DFT results

RbKMnCl5 in P4/mmm by r2SCAN+U -> E_form -1.79 eV atom⁻¹
Sr3MnNb2O9 in P321 by r2SCAN+U -> net magnetic moment μ 0.00 μB/atom